compound & case & theory & remark & defect effective U parameter centered on charge state 0 [eV] \\
\hline
interstitial H near the interface of SiO2 on the polar faces of 4H-SiC (model 3) & 4.9 Å into the 4H-SiC from interface 1, the Si face, (0001), of 4H-SiC against SiO2, bonded to 1 C + 1 Si at charge +1, bonded to 3 Si at charge -1 & HISS & one site in one model; the same calculation in HSE06 missed its lab check & -1.31 \\